Calculated properties

- gaseous Si(CF3)Cl, name: chloro(trifluoromethyl)silicon: PBE0-D3(BJ)//ωB97X-D3(BJ) (remark: not checked against measurements) vertical ionization energy 9.82 eV, adiabatic ionization energy 9.30 eV, vertical electron affinity 1.64 eV, anion vertical detachment energy 2.07 eV
- SiH2Cl* → SiH2* + Cl* on Cu(111): rev-vdW-DF2 Si-Cl distance in the transition state (breaking bond) 2.76 Å, magnitude of the transition state's imaginary frequency (rigid slab) 81 cm-1, net Bader charge on the adsorbate in the transition state -0.28 e, zero-point correction to the forward barrier -0.03 eV
- amorphous hydrogenated silicon carbonitride (a-SiCN:H) containing 39 at.% hydrogen (Si36N22C28H54 model), reaction Si-N + H2S → Si-SH + H-N of one molecule with one Si-N bond, 3-bond average, typical sites: rev-vdW-DF2 on r2SCAN+rVV10 geometries (remark: the same calculation in r2SCAN+rVV10 missed its lab check on reaction energies; the glass is a bond-switching model; many such bonds gave no path; at some sites the attacked bond doesn't fully break; at some sites it includes a lasting rearrangement of the glass) reaction energy (from the free gas and the empty glass, negative if favourable) 0.51 eV
- α-quartz SiO2 (P3221), carbon dopant on an oxygen site, charge 0, spin 1, about C1 symmetry, nucleus: O with 2 Si at 1.61 to 1.62 Å, 2.73 Å from the atom with the most spin: PBEsol on HSE06 geometries isotropic ¹⁷O hyperfine coupling a -12.1 MHz, axial ¹⁷O hyperfine coupling b (A∥ = a + 2b) -2.44 MHz, quadrupole coupling eQVzz/h of ¹⁷O -4.79 MHz, net spin on the atom (in its Voronoi cell) 0.040 electrons
- gas-phase ion-pair formation e⁻ + SnMe2(vinyl) → SnMe2⁺ + C2H3⁻ + e⁻: PBE0-D3(BJ)//ωB97X-D3(BJ) (remark: not checked against measurements) thermochemical threshold energy at 0 K 9.07 eV
- non-crystalline Ga-Zn oxide of metal composition Ga:Zn = 1:2, O atom (bonded to 1 Ga and 2 Zn; 2.92 Å from the defect) at an O vacancy (charge 0; the missing O was bonded to 2 Ga and 1 Zn; nearest metals Ga at 1.5 Å, Ga at 1.6 Å, Zn at 2.0 Å, Zn at 2.7 Å and Zn at 3.6 Å): DFT-r2SCAN (remark: not checked against measurements; a learned potential made the glass; with the core hole its sign may differ) initial-state O 1s binding-energy shift (relative to its element's mean in the defect-free film) -0.28 eV, initial-state O 1s binding-energy shift (relative to the same atom without the defect) -0.16 eV
- an isolated pair of neutral Co and Ag atoms, lowest electronic state found, relative to the separate atoms: scalar-relativistic PBE0 (remark: not checked against measurements) interaction energy (0.3 Å apart) 8077.7 eV, interaction energy (0.35 Å apart) 5428.6 eV, interaction energy (0.4 Å apart) 3771.0 eV, interaction energy (0.45 Å apart) 2708.7 eV, interaction energy (0.5 Å apart) 1988.0 eV, interaction energy (0.6 Å apart) 1045.0 eV
- monoclinic HfO2 (P21/c), iridium interstitial, in the q = -1 charge state: DFT-r2SCAN (remark: such values missed their lab check) initial-state O 1s binding-energy shift from the perfect crystal (one atom 2.9 Å from the defect's centre, the highest in value of 3 sorts there) -0.15 eV, initial-state O 1s binding-energy shift from the perfect crystal (one atom 3.0 Å from the defect's centre) -0.16 eV, initial-state O 1s binding-energy shift from the perfect crystal (one atom 3.1 Å from the defect's centre) -0.14 eV
- InP (F-43m), C on P's site at the coherent twin boundary on (111), a rotation twin, charge -1, relative to its site in the bulk on the polar fault's lower-energy side: HSE06 on r2SCAN geometries (VASP) (remark: not checked against measurements; uncertain by about 0.005 eV from the potential step across the fault) site energy (1.3 Å from the fault's middle towards the cation face, in hexagonal stacking) 0.021 eV, site energy (2.1 Å from the fault's middle towards the anion face, in cubic stacking) 0.009 eV
- Si(100)-p(2×2) (clean, buckled dimers), Cl atom (bonded to Si of the surface; one of 2 alike) of reacted HfCl4 (split into Cl2Hf (on Si) and 2 × Cl (on Si)), areal coverage of 0.85 per square nanometer: PBEsol ΔSCF on r2SCAN+rVV10 geometries (remark: not checked against measurements; other products may be lower) core-level Cl 2p3/2 binding-energy shift (relative to Cl bonded to Hf in gaseous HfCl4) -2.28 eV
- a parallel bilayer of PtS2 on H-MoTe2 midway between AbA BcA and AbA CaB stacking, sites lettered from the bottom, anions in capitals, strained to a common lattice: RPA@PBEsol on r2SCAN+rVV10 geometries (remark: not checked against measurements; sensitive to the layer spacing, which this method didn't relax) energy relative to AbA BcA stacking 27.91 meV per unit cell
- Ga dangling bond back-bonded to three As atoms near the HfO2/GaAs(110) interface, 1.0 Å into the GaAs from interface 2, the lower (110) face of GaAs against HfO2, total charge 0, reaction: Ga• + H2 → Ga-H + H: LC-ωPBE (remark: one path at one site in one model; the released atom ends up bonded, not free; not checked against measurements) forward barrier 0.85 eV, reverse barrier 1.23 eV, reaction energy (final less initial state) -0.38 eV
- exit-channel complex of the gas-phase VOCl3 + H → VOCl2 + HCl abstraction, doublet spin state: ωB97M-V//ωB97X-D3(BJ) (remark: not checked against measurements) enthalpy at 298 K relative to the separated reactants -201.8 kJ/mol
- amorphous Si3N4 surface terminated with 4.3 NH2 and 4.3 NH per nm², etch step (*N)2(*NH)Si(NH2) + HF(g) → (*N)2(*NH)SiF + NH3(g) (HF replacing NH2), at the Si atom initially coordinated to four N atoms at 1.71, 1.71, 1.81 and 1.85 Å, breaking the 1.71 Å bond, 1.16 nm² supercell: RPBE//r2SCAN+rVV10 (remark: not checked against measurements; one patch of a glass that a learned potential made; one site of one small amorphous model; the surface is metastable, as it has a lower form) adsorption energy before reaction (negative if bound) -0.43 eV, reaction energy (from the separated reactants to the separated products, at the best site found) -1.11 eV
- the gas-phase reaction IrCp(vtms)(CO) → IrCp(CO) + SiMe3(vinyl), vtms: vinyltrimethylsilane: ωB97M-V//PBE0-D3(BJ) (remark: not checked against measurements; a ground state's spin is unsure) bond dissociation enthalpy at 298 K 253.2 kJ/mol, Gibbs energy of reaction at 298 K and 1 bar 189 kJ/mol, Gibbs energy of reaction at 500 K and 1 bar 143 kJ/mol, Gibbs energy of reaction at 700 K and 1 bar 99 kJ/mol
- thermal ALD cycle W(CO)6 → purge → SiCl4 → purge → H2 → purge for WSi2 on Si-terminated WSi2(112) of the tetragonal phase, doses: 10 Pa for 2 s then 100 Pa for 10 s then 100 Pa for 10 s, with 5 s purges: a mean-field microkinetic model on optB88-vdW//rev-vdW-DF2 (worse than guessing on published processes) (remark: this model missed its lab check; growth from the precursor alone may be false; the model has no sink for the precursor's carbon, so any that stays limits growth; unlimited, CVD-like growth from an endless supply of gas, off the film's composition, with solid WC favoured) net Si growth per cycle (300 °C) 0.00 atoms/nm², net W growth per cycle (300 °C) 3.6 atoms/nm²
- gaseous Zn(iPr)2, name: diisopropylzinc: ωB97M-V without VV10//ωB97X-D3(BJ) (remark: not checked against measurements) mean static electronic polarizability 15.5 Å³
- the gas-phase dissociation SO(OH)2 → S(OH)2 + O, parent molecule: sulfurous acid: PBE0-D3(BJ)//ωB97X-D3(BJ) (remark: not checked against measurements) bond dissociation energy at 0 K 4.92 eV
- the aqueous cleavage of the Si-Si bond of SiH-Si under the dimer of a nine-atom cage cut from Si(100) and capped with H (a cluster model of silicon) by OH⁻, 3 further explicit waters, etchant at 1 mol/L, associative path: ωB97M-V/C-PCM//B3LYP-D4 (remark: this method missed its lab check) Gibbs energy of the reactant complex relative to the separated reactants (25 °C) 39.3 kJ/mol, Gibbs energy of the first transition state relative to the separated reactants (Si-O forms, 25 °C) 44.6 kJ/mol, Gibbs energy of the first intermediate relative to the separated reactants (adduct, 25 °C) 24.1 kJ/mol, Gibbs energy of the second transition state relative to the separated reactants (Si-Si breaks, 25 °C) 41.1 kJ/mol, Gibbs energy of the second intermediate relative to the separated reactants (with the bond broken and a new group on the center, 25 °C) 20.7 kJ/mol, Gibbs energy of the third transition state relative to the separated reactants (H transfer, 25 °C) 28.8 kJ/mol
- amorphous InGaZnO4 with a low mass density of 5.24 g cm⁻³, In atom (neighbours O at 2.11, 2.15, 2.33 and 2.34 Å; nearest metal Ga at 2.95 Å; 1.94 Å from the defect) with the most spin in its sphere at an O vacancy (charge +1; the missing O was bonded to 1 In, 1 Ga and 2 Zn; nearest metals In at 1.9 Å, Zn at 2.3 Å, Zn at 2.4 Å, Ga at 2.7 Å and Zn at 3.6 Å): HSE06 on r2SCAN geometries (remark: not checked against measurements; a learned potential made the glass; this method's Ga and In couplings were 30 to 70% too small in two measured radicals; the isotropic part lacks core polarization; this form is never the stable one in HSE06) isotropic ¹¹⁵In hyperfine coupling 5935 MHz, principal ¹¹⁵In hyperfine value (smallest in size) 5847 MHz, principal ¹¹⁵In hyperfine value (middle in size) 5854 MHz, principal ¹¹⁵In hyperfine value (largest in size) 6104 MHz
- gas-phase reaction TaHF4 → TaHF3 + F: r2SCAN-D4//PBE0-D3(BJ) bond dissociation enthalpy at 298 K 593.1 kJ/mol
- rhombohedral MoS2, copper dopant on a molybdenum site, μ_i = μ_i(pure element) for every species: r2SCAN+rVV10 with HSE06 band edges (remark: not checked against measurements) formation energy with Fermi level in mid gap 5.79 eV, most stable charge with Fermi level in mid gap -1 e
- CHCHCHCHC(a) → CHCHCHC(a) + CH(a) on the iridium (111) surface: optB88-vdW//rev-vdW-DF2 (remark: the same calculation in rev-vdW-DF2 missed its lab check) activation barrier from the adsorbed reactant 1.12 eV
- thermal ALD of Ru on Ru(0001) from RuO4, then NH3, then H2, doses: 10 Pa for 2 s then 100 Pa for 10 s then 100 Pa for 10 s, with 5 s purges: a mean-field microkinetic model on r2SCAN+rVV10//rev-vdW-DF2 (worse than guessing on published processes) (remark: this model missed its lab check) lowest temperature of the ALD window (scanned from 50 to 400 °C) 100 °C, highest temperature of the ALD window (scanned from 50 to 400 °C) 400 °C